ScNb2Ru3 (#123), constrained to the YNb2Ru3 lattice; GGA-PBEsol; out-of-plane (c-axis) ρλ product: 9.352 10⁻¹⁶ Ω m²
TaNbMo3 (#160); r²SCAN; out-of-plane (c-axis) ρλ product: 11.61 10⁻¹⁶ Ω m²
PtAu (#123), 1/1 superlattice; r²SCAN; out-of-plane (c-axis) ρλ product: 9.762 10⁻¹⁶ Ω m²
BaHfRuAs2 (I-4m2); GGA-PBEsol; out-of-plane (c-axis) ρλ product: 68.61 10⁻¹⁶ Ω m²